First-principles data

r2SCAN+rVV10 gives Sc3Ni2 [R-3] a plasma frequency ω_p along a of 1.62 eV, a plasma frequency ω_p along b of 1.62 eV, a plasma frequency ω_p along c of 1.99 eV and a maximum plasma frequency over all directions of 1.99 eV.

r²SCAN predicts that Mn3Pt12Ga [P4/mmm, No. 123] has a magnetic moment of 0.87 μB/atom.

GGA-PBEsol gives BiTeO4 [Cc, No. 9] a largest squared coupling factor of the thickness-shear mode of 18.5 %, a largest transverse piezoelectric stress coefficient e31,f of a film clamped in plane of 3.09 C m⁻² and a maximum energy harvesting figure of merit e31,f²/ε of 25.5 GPa.

r²SCAN gives a (110)-oriented surface of CaGa2As2 [P2/m, No. 10] a surface energy per unit area of 0.69 J/m2.